## SnBi2Te4, I substitutional on Te (I_Te) (6-fold site) in a sheet, x_I = 6.25%
DFT-PBE results
remark: doubtful
net spin magnetic moment per cell: 0.000 μB
maximum local spin moment: 0.000 μB

## IrCoSi2 (P21), (001) surface, 9.2 Å film
DFT (LDA) results
work function Φ: 4.83 eV

## InGa2N3 (P63mc), neutral In vacancy, 36-atom cell
DFT-HSE06 results
net spin magnetic moment per cell: 3 μB
maximum local spin moment: 0.529 μB

## bcc Ta(111) surface, 10.4 Å thick layer
PET-OMat-S (machine-learned potential) results
surface formation energy: 2.55 J m-2
observed: Ta (bcc, Im-3m): mean surface energy = 2.8 J/m²

## MoSSe, isolated sheet
DFT-PBEsol results
remark: doubtful
IP: 6.05 eV

## IrPtSi2 (Pmc2_1)
PET-OMAD-S (machine-learned potential) results
atomic volume: 14.5 Å3/atom

## B2O3 (R-3c), isolated sheet, 2 layers thick
rev-vdW-DF2 results
EA: 2.38 eV

## HfZr2N3(10-10) surface (P-3m1), 5.5 Å thick layer
DFT (LDA) results
density of states within about 0.2 eV of the Fermi energy: 0.535 states/eV per atom

## HgCdSTe(11-20) surface (R3m), 4.4 Å thick layer
DFT-PBEsol results
IP: 5.45 eV

## Ga3Al3PAs5 (P3m1), Sn substitutional on As (Sn_As) (site 5 of 5), x_Sn = 20%
DFT-PBEsol results
remark: doubtful
net spin magnetic moment per cell: 0.279 μB
maximum local spin moment: 0.157 μB

## ordered W0.5Mo0.5S2, Bi substitutional on Mo (Bi_Mo) in a sheet, x_Bi = 25%
DFT (LDA) results
computed largest spacing between adjacent energy levels near the Fermi level: 0.513 eV
computed energy separation between the highest filled and lowest empty states: 0.000 eV

## GeSb2Te4 (R3m)
r2SCAN+rVV10 results
computed largest spacing between adjacent energy levels near the Fermi level: 0.213 eV
computed energy separation between the highest filled and lowest empty states: 0.213 eV